Calculations on Cs2InAlH6 (Cmcm) with r2SCAN meta-GGA yield a magnetization M of 0.00 Bohr magnetons per atom.
With r2SCAN+rVV10, we obtain for MnWCl7 (P1) a ΔE_f of -1.27 eV/atom.
As measured, MnCl2 (R-3m) has a Néel temperature of 2 K (complex magnetic order). With r2SCAN+U fit to orders, Monte Carlo, we obtain for MnCl2 (manganese(II) chloride) (Pnnm) (transition: Néel) a T_N (fit to magnetic configurations) of 91 K.
Calculations on CeMgF6 (P21/c) with r2SCAN+U yield a magnetization M of 0.00 Bohr magnetons per atom.
Calculations on CeYB8 (Cmmm) with r2SCAN meta-GGA (remark: the magnetic order is undecided) yield a maximum atomic magnetic moment μ_max of 0.21 μ_B, a μ_0M_s of 0.00 T, a modulus of the electron spin polarization P(E_F) of 0.0 % and a FM stabilisation energy against the most favourable competing order of -1 meV per magnetic atom.
Calculations on BaP3 (C2/m) with r2SCAN meta-GGA yield a volume of 25.0 Å³ per atom.
Calculations on Cs2SrCaBi2 (P21/m) with r2SCAN meta-GGA yield a ΔE_f of -0.87 eV/atom.
Calculations on LaPtAl (P21/c) with r2SCAN meta-GGA yield a volume of 22.8 Å³ per atom.